Calculated properties

Q: What does SevenNet-l3i5 (machine-learned potential) give for Pb2CdSn3S6 (C2/m)?
A: The energy of formation is -0.5 eV per atom.

Q: What does OFR2 give for SrO4 (C2/c) (remark: doubtful: it includes the strain energy of another functional's geometry)?
A: The energy of formation is -1.1 eV per atom.

Task: estimate the RPA@PBEsol result for Cr5W (C2/m) (remark: doubtful: it includes the strain energy of another functional's geometry).
Answer: energy of formation 0.1 eV per atom

Q: What does SevenNet-l3i5 (machine-learned potential) give for BaPbMgO2Br2 (Cm)?
A: The energy of formation is -1.9 eV per atom.

Task: estimate the r2SCAN result for BaSr2Y4O9 (R3).
Answer: energy of formation -3.5 eV per atom

Q: What does MACE-MPA-0 (machine-learned potential) give for MgCu2SiSTe3 (Cm)?
A: The energy of formation is -0.4 eV per atom.

Task: estimate the r2SCAN+SOC result for PdInSn (Cmmm).
Answer: energy of formation -0.4 eV per atom

Q: What does optB88-vdW give for InRhPdZn (F-43m)?
A: The energy of formation is -0.4 eV per atom.

Task: estimate the optB86b-vdW result for Ni4TiGe3 (Im-3m).
Answer: energy of formation -0.3 eV per atom

Q: What does HSE06 give for Al5N4Sb (R3m) (remark: doubtful: it includes the strain energy of another functional's geometry)?
A: The energy of formation is -1.1 eV per atom.

Task: estimate the AM05+SOC result for YPd2B2C (I4/mmm) (remark: doubtful: it includes the strain energy of another functional's geometry).
Answer: energy of formation -0.5 eV per atom

Q: What does PET-OMat-S (machine-learned potential) give for Cu2CdGeSeSTe2 (Cm)?
A: The energy of formation is -0.3 eV per atom.